| compound | symmetry | theory | result |
|---|---|---|---|
| YSm2Zn | P4mm | GGA-PBEsol | crystallographic density Dx 6.729 g/cc; avg. NN distance rNN 3.184 Å; cell length a 3.591 Å; c lattice constant 8.709 Å; mean distance d_avg of the 12 nearest atoms from the Zn site 3.245 Å |
| AlCuRu2 | P4/mmm | r²SCAN | crystallographic density Dx 9.436 g/cc; avg. NN distance rNN 2.558 Å; cell length a 4.154 Å; c lattice constant 2.985 Å; mean distance d_avg of the 12 nearest atoms from the Ru site 2.684 Å |
| ZrTeSeCl2 | Cm | r²SCAN+D3(BJ) | crystallographic density Dx 4.558 g/cc; avg. NN distance rNN 2.538 Å; cell length a 6.567 Å; cell parameter along the b axis 12.49 Å; c lattice constant 7.076 Å; lattice angle β of the conventional cell 112.2 ° |
| Y2OH4 | R-3m | r²SCAN | crystallographic density Dx 4.816 g/cc; avg. NN distance rNN 2.170 Å; cell length a 3.555 Å; c lattice constant 18.70 Å; mean distance d_avg of the 14 nearest atoms from the O site 2.581 Å |
| SbTeS | C2/m | GGA-PBEsol | crystallographic density Dx 5.139 g/cc; avg. NN distance rNN 2.566 Å; cell length a 16.12 Å; cell parameter along the b axis 4.113 Å; c lattice constant 5.871 Å; lattice angle β of the conventional cell 110.9 ° |
| BaSrSb | P4/nmm | GGA-PBEsol | crystallographic density Dx 4.972 g/cc; avg. NN distance rNN 3.442 Å; cell length a 5.043 Å; c lattice constant 9.106 Å; mean distance d_avg of the 8 nearest atoms from the Sr site 3.489 Å |
| Ti3N | R-3c | r²SCAN | crystallographic density Dx 4.754 g/cc; avg. NN distance rNN 2.067 Å; cell length a 5.132 Å; c lattice constant 14.48 Å; mean distance d_avg of the 6 nearest atoms from the N site 2.067 Å |
| Hg3BeTe3S | R3m | r²SCAN | crystallographic density Dx 7.240 g/cc; avg. NN distance rNN 2.466 Å; cell length a 8.755 Å; c lattice constant 10.63 Å; average nearest-neighbor distance for tellurium atoms 2.517 Å; average nearest-neighbor distance for sulfur atoms 2.067 Å |